rev-vdW-DF2 gives a single Ti atom adsorbed on free-standing monolayer 2H-MoS2 under −2% biaxial strain (remark: the same atoms are lower as another defect; not checked against measurements) a neutral formation energy referenced to hcp Ti of 2.72 eV.
rev-vdW-DF2 predicts that Si replacing one Sn atom in isolated 1L puckered SnS (remark: the same atoms are lower as another defect; not checked against measurements) has a formation energy when neutral (from diamond-structure Si and α-Sn) of 0.85 eV.
hybrid DFT (HSE06) gives Se-substitutional Ta in freestanding ML 2H-WSe2 (remark: a lower bound, as the guest's own compounds aren't counted; not checked against measurements) a formation energy in charge state 0, W-rich conditions, with Ta in equilibrium with bcc Ta of 4.05 eV and a formation energy in charge state 0, Se-rich conditions, with Ta in equilibrium with bcc Ta of 5.02 eV.
r2SCAN+rVV10 predicts that Mo on N's site in free-standing monolayer h-BN (remark: depends on the cell's size; not checked against measurements) has a formation energy when neutral (from bcc Mo and N2 gas) of 10.32 eV.